Computed values

A vacancy of O next to a vacancy of O in monoclinic HfO2 (P21/c) (on the O site with 4 Hf neighbours at a mean 2.20 Å and the O site with 4 Hf neighbours at a mean 2.20 Å, net spin 0 μB at charge -2 and 1 μB at charge -3) was studied in DD-r²SCAN (remark: the spin is unsure; a lower electronic state was found; the host also self-traps holes; such values missed their lab check), where its vertical emission energy if radiative (hole capture at charge -3) equals 5.53 eV.